DFT results

α-GeTe (space group R3m), at 0.5 GPa / TPSS / calculated smallest direct gap 0.643 eV
RbSrRhF6 (space group P312) / PET-MAD-S 1.6 (machine-learned potential) / shear modulus (Hill average) 16.00 GPa / Young's modulus (Hill average) 43.54 GPa / elastic constant C11 82.25 GPa / elastic constant C12 57.01 GPa / elastic constant C13 43.32 GPa / elastic constant C33 49.65 GPa
triclinic Zn<sub>3</sub>Ga intermetallic (space group P-1) / GGA-PBEsol / volume 15.1 Å³/atom
orthorhombic Cu<sub>2</sub>ZnSiS<sub>4</sub> (space group Pmn2<sub>1</sub>) / GGA-PBEsol / static permittivity 9.7